Computed values

According to r2SCAN+U, ZnCu2B2O6 [P2_1/c] has a hull distance of 42 meV atom⁻¹ and a mass density of 4.67 g cm⁻³. At the r2SCAN+rVV10 level, C8H11N3O4Zn [P-1] shows an average Bader volume of Zn of 9.5 Å³, an average Bader volume of C of 8.5 Å³, an average Bader volume of O of 15.5 Å³, an average Bader volume of N of 15.3 Å³ and an average Bader volume of H of 5.6 Å³.